Q: What does r²SCAN+rVV10 give for Si2Te3 (C2/c)?
A: The r2SCAN phonon thermal conductivity in the a direction at 300 K from Boltzmann transport theory is 0.57 W m-1 K-1, the b-axis lattice thermal conductivity at 300 K from the Boltzmann transport equation with r2SCAN is 0.69 W m-1 K-1, the c-axis κ_lat at 300 K from first-principles Boltzmann transport (r²SCAN) is 6.01 W m-1 K-1, the r2SCAN BTE mean free path Λ50 at 50% thermal conductivity accumulation at 300 K is 35.8 nm, the average lattice thermal conductivity κL at 300 K without isotope scattering (Boltzmann transport equation, r2SCAN) is 2.50 W m-1 K-1 and the Γ_4ph/Γ_total of heat-carrying phonons at 300 K (r2SCAN, BTE) is 16.0 %.